{"compound": "single Zr adatom on monolayer WS2", "method": "transition-state theory on HSE06//r2SCAN+rVV10 with r2SCAN+rVV10's prefactor", "remark": "the same calculation in r2SCAN+rVV10 missed its lab check on barriers; the adatom is metastable, as it's lower once it enters or rearranges the surface", "site-to-site jump frequency per path along the easiest direction at 25 °C [s⁻¹]": 31000, "site-to-site jump frequency per path along the easiest direction at 100 °C [s⁻¹]": 1.6e+06, "site-to-site jump frequency per path along the easiest direction at 250 °C [s⁻¹]": 1.5e+08, "site-to-site jump frequency per path along the easiest direction at 400 °C [s⁻¹]": 1.8e+09}
{"compound": "amorphous indium gallium oxide with an atomic In:Ga ratio of 1:2", "system": "O atom (bonded to 3 In and 1 Ga; 3.18 Å from the defect) at interstitial H (charge -1; as H on metal; nearest metals Ga at 1.6 Å, Ga at 2.0 Å, Ga at 2.9 Å, Ga at 3.0 Å and In at 3.1 Å)", "method": "LAK on r2SCAN geometries", "remark": "such values missed their lab check; a learned potential made the glass; usually not the lowest form at this charge; the sign means little, as η is near 1", "¹⁷O NMR quadrupolar coupling parameter C_Q [MHz]": 1.95}
{"compound": "a-SiO2/ML-MoS2", "system": "O atom (bonded to 2 Si at 1.62 Å with an angle of 129°; 5.3 Å from the defect's centre; 6.3 Å into the amorphous SiO2 from the interface) at an O vacancy (charge 0; 2.7 Å into the amorphous SiO2 from the interface) in a stack", "method": "HSE06 ΔSCF on HSE06+D3(BJ) geometries", "remark": "atoms' shifts narrowly missed their lab check; one small model of the interface", "O 1s CLS vs. mean BE inside defect-free a-SiO2 [eV]": -0.15}
{"compound": "As vacancy near the interface of In0.5Al0.5As strained in-plane to the In0.5Ga0.5As(001) lattice", "system": "5.1 Å deep in In0.5Al0.5As from interface 1, site coordinated by 2 Al and 2 In", "method": "TASK", "remark": "one site in one model; the defect moves or rebonds away from this site; includes a wider rearrangement of the stack; not converged with the cell's size; the same calculation in HSE06 missed its lab check", "effective Hubbard correlation energy U of the defect at charge -2 [eV]": -0.31}
{"compound": "fluorinated (-111) surface of monoclinic HfO2 with 18.3 F atoms per nm²", "system": "surface Hf atom (bonded to 4 F and 4 O; 2.2 Å below the adsorbate-free surface's top heavy atom; one of 2 alike) beside intact adsorbed TiCl4, θ = 0.76 nm⁻²", "method": "r2SCAN on r2SCAN+rVV10 geometries", "remark": "the surface is metastable, as it has a lower form; partly dissociated, with a bond stretched by over 18%; a bond of the surface opens", "Bader atomic charge q(Hf) in the electronic ground state [e]": 2.74, "final-state Bader charge of Hf, including the core-hole charge [e]": 2.93, "CLS_max − CLS_min for Hf 4f7/2 over like atoms (initial state) [eV]": 0.18}
{"compound": "InP (F-43m) with 6.25% of the In atoms replaced by Hg (1.2×10²¹ cm⁻³)", "system": "periodically repeated neutral impurity, at the pure host's r2SCAN+rVV10 lattice constants, SOC not included", "method": "DFT (r2SCAN)", "remark": "the same calculation in HSE06 missed its lab check", "calculated energy gap change of the dopant-free host with an equal number of holes in a homogeneous neutralizing background [eV]": 0.024, "absorption-edge upshift ΔE (undoped host + jellium, same hole concentration p) [eV]": 0.541, "m*_opt (undoped host + jellium, same hole concentration) [mₑ]": 0.547, "unscreened Drude plasma frequency of the pure host with equivalent jellium-compensated hole doping [eV]": 1.76}
{"compound": "low-cristobalite SiO2(101) (single-silanol coverage: 4.9 nm⁻²)", "system": "band of the O-H stretch of weakly hydrogen-bonded OH bonded to Si (one mode per cell) at the reacting site before the step O-Ru(C5H5)(CO)2* + H2O → O-Ru(OH)(CO)2* + CpH (earlier: RuCpEt(CO)2 binds at O-H and loses Et as C2H6), simulation cell of 1.6 nm²", "method": "r2SCAN+rVV10", "average bond length for the stretching mode [angstrom]": 0.961, "longitudinal Cartesian force constant between the bonded atoms [eV/Å²]": 50.0, "H···O hydrogen-bond length [angstrom]": 2.29}
{"compound": "W", "space_group": "Pm-3n", "system": "dissolved Be", "method": "RPBE on r2SCAN geometries", "remark": "the same calculation in r2SCAN missed its lab check", "Q_int (equilibrium, from the most stable site) [eV]": 2.79}
{"compound": "diffusion of subsurface O toward the Cu(111) surface", "system": "θ_O = 5.9 nm⁻² (3 atoms/cell), least-bound atom, IS: lowest minimum at depth 2.15–4.3 Å, FS: lowest subsurface minimum at depth ≤ 2.15 Å, rest of the adlayer still adsorbed", "method": "r2SCAN+rVV10 + harmonic transition-state theory on rescaled rev-vdW-DF2 geometries and vibrations", "remark": "not checked against measurements; metastable, as a structure with another adatom moved lies lower; a lower minimum on the inner side makes the barrier from there higher; the saddle leads to a state with another adatom moved", "common logarithm of the first-order rate constant (s⁻¹) at 200 °C": 6.2, "common logarithm of the first-order rate constant (s⁻¹) at 300 °C": 7.4, "common logarithm of the first-order rate constant (s⁻¹) at 400 °C": 8.1}
{"compound": "bare p(2×2)-reconstructed Si(100) with tilted dimers", "system": "reaction AlCl3 → AlCl2* + Cl* (dissociative adsorption), simulation cell of area 1.18 nm²", "method": "r2SCAN+rVV10", "remark": "the saddle may be that of another motion", "TS bond length of the new Al-Si bond [angstrom]": 2.41, "TS bond length of the new Cl-Si bond [angstrom]": 2.09, "TS bond length of the scissile Al-Cl bond [angstrom]": 4.25}
{"compound": "amorphous In-Ga-Zn oxide (In:Ga:Zn = 2:1:1)", "system": "O atom (neighbours Zn at 2.04 Å (which has 4 O), Zn at 2.10 Å (4 O), In at 2.15 Å (5 O), In at 2.16 Å (5 O); 3.14 Å from the defect) at an O vacancy with one H 2.0 Å away (charge 0; as H on metal; the missing O was bonded to 2 In and 2 Zn; the metals nearest to the vacant site are In at 2.1 Å, In at 2.2 Å, Zn at 2.2 Å, Zn at 2.4 Å and Zn at 3.4 Å)", "method": "LAK on r2SCAN geometries", "remark": "a learned potential made the glass; it may ionize in a larger cell; this form is never the stable one in HSE06", "s-like net spin within the atom's PAW radius [electrons]": 0.006, "spin-up minus spin-down p occupancy of the atom's PAW sphere [electrons]": 0.042}
{"compound": "the aqueous reaction H2O2 + GeF2(OH)(GeH3) → H2O + GeF2(OH)(OGeH3)", "system": "undissociated molecules at 1 mol/L in pure water, no explicit solvent", "method": "ωB97M-V/C-PCM//B3LYP-D4", "remark": "checked against only a few measurements", "ΔrG(25 °C) [kJ/mol]": -344.1}
{"compound": "Ni3Si", "space_group": "Pm-3m", "system": "rhodium in an interstitial position", "method": "PBEsol on r2SCAN geometries", "remark": "not checked against measurements; it pushes an atom of Ni off its site", "heat of solution of Rh from bulk rhodium [eV]": 3.76}
{"compound": "α-Al2O3", "space_group": "R-3c", "system": "interstitial Al, net spin 0 μB at charge +1 and 1 μB at charge 0, in a metastable form at charge +1", "method": "DFT (r2SCAN)", "remark": "a lower electronic state was found; such energies were too low in their lab check", "vertical defect-to-conduction-band transition energy, initial charge 0 [eV]": 3.18, "vertical emission energy for radiative hole capture at charge state 0 [eV]": 3.97}
{"compound": "the reactant complex of the gas-phase insertion MoOCl4 + SiHCl → MoO(SiHCl2)Cl3", "system": "singlet", "method": "ωB97X-D3(BJ)", "distance between the Mo and Cl atoms whose bond is broken in the reaction [angstrom]": 2.51, "Mo-Cl MBO (bond broken on reaction)": 0.59, "Mo–Si separation for the bond created by the reaction [angstrom]": 3.15, "Mayer bond order (MBO) of the Mo–Si bond created during the reaction": 0.29, "Si–Cl separation for the bond created by the reaction [angstrom]": 2.20, "Mayer bond order (MBO) of the Si–Cl bond created during the reaction": 0.80}
{"compound": "SnF4(001)", "system": "ligand transfer F* + BCl3 → Cl* + BFCl2, which hands Cl to a top Sn atom (originally bonded to 6 F; already with 2 Cl in place of as many F), 1.65 nm² cell", "method": "r2SCAN+rVV10", "remark": "the product has a lower form", "reaction ZPE change, ΔZPE_rxn (separated products minus separated reactants) [eV]": -0.01}